Q: What does hybrid DFT (HSE06) give for substitutional aluminum (Al_In) with additional hydrogen near the a-HfO$_{2}$/a-In$_{3}$GaZn$_{2}$O$_{8}$ heterointerface (depth in a-In$_{3}$GaZn$_{2}$O$_{8}$ = 6.9 Å, relative to interface 1) (remark: one site in one model; includes a wider rearrangement of the stack; not checked against measurements)?
A: The binding energy (positive if bound) relative to interstitial H 6.3 Å into the amorphous In3GaZn2O8 (Fermi level at the VBM of amorphous In3GaZn2O8) is 0.47 eV, the binding energy (positive if bound) relative to interstitial H 6.3 Å into the amorphous In3GaZn2O8 (Fermi level at mid-gap of amorphous In3GaZn2O8) is 0.47 eV and the binding energy (positive if bound) relative to interstitial H 6.3 Å into the amorphous In3GaZn2O8 (Fermi level at the CBM of amorphous In3GaZn2O8) is 0.47 eV.